When TiSiO$_4$ (#51) (under biaxial strain of +1.5% in the (001) plane) is calculated with vdW-DF-cx, the mean electron mass is 1.30 electron masses.
When PtPdI$_4$ (#7) is calculated with DFT-PBEsol, the hole mass (harmonic mean over directions) is 0.672 m_e, the shear modulus (Hill average) is 9.95 GPa, the Young's modulus (Hill average) is 23.61 GPa, the Poisson's ratio (Hill average) is 0.186 and the longitudinal speed of sound in a polycrystal is 1.900 km/s.
When GePbC$_2$ (#187) is calculated with DFT (LDA), the elastic constant C33 is 29.07 GPa, the elastic constant C44 is 14.58 GPa and the Poisson's ratio (Hill average) is 0.279.
When In4PSb3 (P3m1) (-0.8% biaxial strain in the (0001) plane) is calculated with vdW-DF2, the density of states within about 0.2 eV of the Fermi level is 0.090 states/eV per atom, the energy relative to the unstrained cell is 1.124 meV/atom and the mean in-plane stress, positive in tension is -0.559 GPa.
We ran DFT-PBE on AlScN$_2$ (#123) (+3% equibiaxial strain in (100), other strain components zero) and found that its mean electron mass is 0.26 electron masses.
When moissanite-6H (SiC) (P63mc before relaxation) is calculated with PBE+D4 (remark: doubtful: it includes the strain energy of another functional's geometry), the energy relative to the P3m1 structure is 0.25 meV/atom.
We ran r2SCAN+D3(BJ) on Ga2AlPAs2 (I-4m2) (remark: doubtful) and found that its mean electron mass is 0.33 electron masses.
When GeF$_2$ (#62) is calculated with MS2, the computed band gap is 3.92 eV.
Experimentally, unstrained TiBaO3 (tetragonal, P4mm) has a smallest direct gap of 3.05 eV (single crystal, 298 K, from k^2 extrapolation, optical absorption edge). When tetragonal TiBaO$_3$ (under biaxial strain of -2.4% in the (001) plane) is calculated with GW (G0W0 from PBE), the computed smallest direct gap is 4.276 eV.
We ran DFT-PBEsol on SnZnPAs (#24) and found that its lattice constant a is 5.710 Å, its lattice constant b is 5.738 Å, its lattice constant c is 11.52 Å, its density is 5.104 g/cm³, its mean distance to the nearest neighbour is 2.428 Å and its shortest distance from As to its first shell of neighbours is 2.448 Å.
We ran DFT-PBEsol on Ba2HgTeO6 (Fm-3m) and found that its bulk modulus is 119 GPa.
When TaSi$_7$C$_8$ (#160) is calculated with GFN1-xTB (tight binding) (remark: doubtful: the average over energy may be far from the value at the Fermi level itself, and can even change the other way), the density of states within about 0.4 eV of the Fermi level is 0.153 states/eV per atom.
When ZnMg$_3$O$_4$ (#221) (under +1.5% shear between [001] and [110]) is calculated with DFT-PBEsol, the mean electron mass is 0.27 electron masses.
When HfNi$_2$SrO$_6$ (#167) is calculated with PBE+U, the largest spin moment on one atom is 1.450 μB.
When TlPbBr3 (Pm-3m) is calculated with MACE-MPA-0 (machine-learned potential), the volume is 42.6 Å³ per atom.
We ran DFT-PBEsol on cubic perovskite BaGeO$_3$ (#221) (starting from the Pm-3m structure) and found that its energy of formation is -2.27 eV per atom.